First-principles data

Within DFT (r2SCAN), Ag<sub>3</sub>TlHfS<sub>4</sub> in P-43m, No. 215 (remark: doubtful: two programs disagree under PBEsol) is found to have a transverse speed of sound in a polycrystal of 0.897 km/s and an elastic Debye temperature of 101.0 K.

Within DFT (r2SCAN), CsHg in Pm-3m, No. 221 is found to have a transverse speed of sound in a polycrystal of 0.820 km/s and an elastic Debye temperature of 75.85 K.

Ag<sub>2</sub>HgSiSTe<sub>3</sub> in Cm, No. 8 was studied in DFT (PBEsol), where its transverse speed of sound in a polycrystal equals 1.357 km/s and its elastic Debye temperature equals 149.2 K.

TaRh in P21/m was studied in BEEF-vdW, where its transverse speed of sound in a polycrystal equals 2.281 km/s and its elastic Debye temperature equals 301.7 K.

Within DFT (r2SCAN), Ni<sub>3</sub>FePt<sub>4</sub> in P4/mmm, No. 123 is found to have a transverse speed of sound in a polycrystal of 2.484 km/s and an elastic Debye temperature of 349.1 K.

Within DFT (r2SCAN), AlNiO<sub>3</sub> in R3c, No. 161 (same cell size and shape as TiNiO<sub>3</sub>) is found to have a transverse speed of sound in a polycrystal of 3.554 km/s and an elastic Debye temperature of 548.1 K.

Within DFT (PBEsol), MnZn<sub>4</sub>Cd<sub>2</sub> in I4/mmm, No. 139 (remark: not the ground state) is found to have a transverse speed of sound in a polycrystal of 2.568 km/s and an elastic Debye temperature of 337.6 K.

BaCdBiH in P4/nmm, No. 129 was studied in DFT (PBEsol), where its transverse speed of sound in a polycrystal equals 1.538 km/s and its elastic Debye temperature equals 174.5 K.